First-principles data

## rhombohedral VTi$_{2}$WC$_{4}$ in R$\bar{3}$m, No. 166, $\mathrm{v_{C}}^{0}$ (next to 3 Ti and 3 V), 32-atom supercell, referenced to the pure elements
DFT (LDA) results
remark: doubtful: it includes the strain energy of another functional's geometry
formation energy E$_{f}$: 0.46 eV

## monoclinic CuNi$_{2}$Fe$_{3}$ in C2, No. 5
DFT (r2SCAN) results
V/N: 11.4 Å³ per atom

## tetragonal Ni$_{4}$ZrP$_{2}$ in P4$_{2}$/mnm, No. 136, (001) surface, 8.9 Å thick layer
hybrid DFT (HSE06) results
calculated electronic band gap: 0.00 eV

## monoclinic La$_{6}$GeTe$_{3}$S$_{2}$ in C2/m, No. 12, (010) surface, 19.3 Å thick layer
DFT (PBEsol) results
work function Φ: 2.60 eV

## Sn2PtS2Se4 in P3m1, neutral Se vacancy (site 4 of 4), 36-atom cell
r²SCAN+rVV10 results
average outward breathing displacement of the defect's nearest neighbours: -0.010 angstrom
displacement d$_{max}$ of the most displaced host atom: 0.690 angstrom

## Fe4CoPt3 in I4/mmm, (100) surface, 9.4 Å film
hybrid DFT (HSE06) results
remark: doubtful: it includes the strain energy of another functional's geometry
γ$_{surf}$: 2.02 J/m^2

## tetragonal PbZrO$_{4}$ in I4$_{1}$/a, No. 88, (110) surface, 7.4 Å thick layer
r²SCAN+rVV10 results
EA: 5.31 eV

## cubic Pd$_{2}$Si in Fm$\bar{3}$m, No. 225, (110) surface, 12.0 Å thick layer
DFT (r2SCAN) results
average nearest-neighbour interatomic distance: 2.431 angstrom
z$_{max}$ − z$_{min}$ of the slab's atomic positions: 10.04 angstrom
min. internuclear distance: 2.402 angstrom

## RhSn2 in I4/mcm, Ni substituting for Sn, 1 in 16
DFT (LDA) results
electronic density of states near the Fermi level (within about 0.4 eV): 0.495 states/eV per atom

## V4Co3Pd3 in Pm
DFT (PBEsol) results
electronic density of states near the Fermi level (within about 0.4 eV): 1.251 states/eV per atom
degree of spin polarisation around E$_{F}$: 1.57 %
maximum local spin moment: 0.455 Bohr magnetons
formation energy referenced to the Cmcm phases of V$_{2}$Co$_{3}$ and V$_{2}$Pd$_{3}$: 73.20 meV atom⁻¹

## hexagonal Sn$_{2}$Al$_{3}$RhLa$_{3}$ in P$\bar{6}$2m, No. 189, (10$\bar{1}$0) surface, 19.3 Å thick layer
DFT (r2SCAN) results
γ$_{surf}$: 0.85 J/m^2

## rhombohedral In$_{7}$P$_{6}$As in R3m, No. 160, $\mathrm{Ge_{In}}$ (site 2 of 7), substituted fraction x = 1/21
DFT (LDA) results
calculated HOMO-LUMO energy gap ΔE$_{HL}$: 0.000 eV

## monoclinic Au$_{6}$Pd$_{5}$ in C2/m, No. 12, $\mathrm{Pt_{Pd}}$ (next to 6 Au and 6 Pd), substituted fraction x = 1/15
PET-OMAD-S (machine-learned potential) results
energy of substitution: 0.13 eV

## monoclinic Bi$_{2}$RbCsS$_{4}$ in C2, No. 5, $\mathrm{Ge_{Bi}}$ (site 2 of 2), 12.5% Ge doping
DFT (r2SCAN) results
avg. dopant–NN distance (4 neighbors): 2.236 angstrom
change in cell volume per atom: -2.192 %

## orthorhombic WNbSe$_{4}$ in Pmma, No. 51
rVV10 results
compression modulus: 49 GPa

## monoclinic Ti$_{6}$C$_{3}$SO in C2, No. 5
SCAN+rVV10 results
remark: doubtful: it includes the strain energy of another functional's geometry
formation energy referenced to the C2/m phases of Ti$_{6}$C$_{3}$O$_{2}$ and Ti$_{6}$C$_{3}$S$_{2}$: 60.52 meV atom⁻¹

## monoclinic Ni$_{7}$Zr$_{2}$ in C2/m, No. 12, (001) surface, 17.9 Å thick layer
BEEF-vdW results
work function Φ: 4.97 eV

## Y4SeS2 in R-3m, (10-11) surface, 16.6 Å film
hybrid DFT (HSE06) results
work function Φ: 3.45 eV

## orthorhombic HgAg$_{2}$SiS$_{2}$Se$_{2}$ in Fmm2, No. 42, $\mathrm{Te_{S}}$, substituted fraction x = 1/8
SCAN results
remark: doubtful: it includes the strain energy of another functional's geometry
energy of substitution: 0.69 eV

## orthorhombic GaCsBr$_{4}$ in Pnma, No. 62
DFT (r2SCAN) results
V/N: 39.0 Å³ per atom

## PbSnSSe in P2/m, neutral Se vacancy, 32-atom cell, from the pure elements
DFT (r2SCAN) results
formation energy E$_{f}$: 1.65 eV

## orthorhombic Zn$_{6}$Ni$_{5}$Ir in Cmmm, No. 65, (010) surface, 12.2 Å thick layer
DFT (r2SCAN) results
γ$_{surf}$: 1.78 J/m^2

## tetragonal ScYN$_{2}$ in I4$_{1}$/amd, No. 141, (001) surface, 13.9 Å thick layer
hybrid DFT (HSE06) results
calculated direct gap E$_{g}$,dir: 1.033 eV

## tetragonal ZnPd$_{3}$La$_{2}$Ge$_{4}$ in P$\bar{4}$m2, No. 115
optB88-vdW results
electronic density of states near the Fermi level (within about 0.4 eV): 0.427 states/eV per atom